Simulation summary

We ran vdW-DF on Mo4W2Ta2Ti [C2/m, #12] and found that its density of electronic states g(E) within roughly 0.2 eV on either side of the Fermi level is 0.547 states/eV per atom.
We ran r2SCAN+rVV10 on the (110) surface of Ta4Mn [I4/m] (15.3 Å film) and found that its density of electronic states g(E) within roughly 0.2 eV on either side of the Fermi level is 0.789 states/eV per atom.
When the (110) facet of CuW4Ta5 [P4/mmm, #123] (6.8 Å thick film) is calculated with DFT-LDA, the density of electronic states g(E) within roughly 0.2 eV on either side of the Fermi level is 0.994 states/eV per atom.
We ran GGA-PBEsol on a film with its surfaces parallel to the (010) planes of Al4RhIr (about 7 Å thick, orientation given in the ordered crystal's axes, with nickel in place of the outermost aluminum) and found that its density of electronic states g(E) within roughly 0.2 eV on either side of the Fermi level is 1.204 states/eV per atom, its spin polarisation of the electronic states near the Fermi level is -29.86 % and its largest local spin magnetic moment μ_spin is 0.315 Bohr magnetons.
We ran r2SCAN meta-GGA on the (100) facet of Co2YP2 [P4/nmm, #129] (7.7 Å thick film) and found that its density of electronic states g(E) within roughly 0.2 eV on either side of the Fermi level is 0.499 states/eV per atom and its spin polarisation of the electronic states near the Fermi level is -10.42 %.
When the (010) facet of Ni5Co [Cmmm, #65] (10.4 Å thick film) is calculated with HSEsol (remark: doubtful: the run may have ended in a false, metastable or unconverged electronic or spin state), the density of electronic states g(E) within roughly 0.2 eV on either side of the Fermi level is 0.323 states/eV per atom, the spin polarisation of the electronic states near the Fermi level is -11.24 % and the largest local spin magnetic moment μ_spin is 2.133 Bohr magnetons.
When the (100) surface of Sc2MnRh3 [Cmmm] (4.4 Å film) is calculated with GGA-PBEsol, the density of electronic states g(E) within roughly 0.2 eV on either side of the Fermi level is 0.628 states/eV per atom, the spin polarisation of the electronic states near the Fermi level is 5.51 % and the largest local spin magnetic moment μ_spin is 3.865 Bohr magnetons.
When LaZnGa3 [P21/m] is calculated with BEEF-vdW, the density of electronic states g(E) within roughly 0.2 eV on either side of the Fermi level is 0.341 states/eV per atom.
We ran HISS on the (100) facet of FeRuLaP2 [I-4m2, #119] (9.8 Å thick film) and found that its density of electronic states g(E) within roughly 0.2 eV on either side of the Fermi level is 0.348 states/eV per atom.
We ran GGA-PBEsol on the (100) facet of In3B2PAs4 [Imm2, #44] (5.7 Å thick film) and found that its density of electronic states g(E) within roughly 0.2 eV on either side of the Fermi level is 0.219 states/eV per atom.
When the (001) surface of Co2PdNi6 [C2/m] (21.3 Å film) is calculated with DFT-LDA, the density of electronic states g(E) within roughly 0.2 eV on either side of the Fermi level is 1.341 states/eV per atom, the spin polarisation of the electronic states near the Fermi level is -76.69 % and the largest local spin magnetic moment μ_spin is 1.692 Bohr magnetons.
When AgPdSc2 [P4/mmm, #123] is calculated with GGA-PBEsol, the density of electronic states g(E) within roughly 0.2 eV on either side of the Fermi level is 0.848 states/eV per atom, the mean Fermi speed is 4.516 10⁵ m/s, the modulus of rigidity (Hill average) is 32.09 GPa, the Young's modulus (Voigt–Reuss–Hill average) is 87.41 GPa, the C11 is 133.3 GPa and the C12 is 91.65 GPa.